DFT results

Compound	System	Functional	Remark	Result
the reaction AlH(hfac)* → Al(hfac)* + H* on Ru(0001)	hfac: hexafluoroacetylacetonate	rev-vdW-DF2	this method missed its lab check	activation energy from the adsorbed reactant 0.05 eV
elementary step SiH3Cl* + * → SiH3* + Cl* on Mo(111)	-	r2SCAN+rVV10//rev-vdW-DF2	the same calculation in rev-vdW-DF2 missed its lab check; it probably has a faster way to split	activation energy from the adsorbed reactant 0.05 eV; transition-state energy relative to the gas-phase reactant -2.12 eV